1. GaCl₃ on clean Ru(0001), not dissociated, surface concentration 0.99E14 cm-2: vdW-DF2 (remark: at best metastable, as a reacted form is lower in r2SCAN+rVV10) shortest bond from adsorbate Ga to surface Ru 2.67 angstrom